{"formula": "InGaZnO4 in a low-density amorphous state at 4.75 g/cm³", "case": "O atom (neighbours Ga at 1.81 Å (which has 3 O), Ga at 1.91 Å (4 O), In at 2.22 Å (5 O); 3.14 Å from the defect) at an O vacancy (charge +2; the missing O was bonded to 1 In and 1 Ga; nearest metals In at 2.4 Å, Ga at 2.5 Å, In at 3.0 Å, Ga at 3.3 Å and Zn at 3.3 Å), 1 eV broadening, energy scale calibrated to ZnO's measured peak", "xc": "r2SCAN with a full core hole", "remark": "not checked against measurements; a learned potential made the glass; includes a lasting rearrangement of the glass", "maximum cross-section σ_max of the 1st of 2 O K-edge absorption peaks [Mb]": 1.43, "σ_abs at O K-edge peak 2 of 2 [Mb]": 0.74}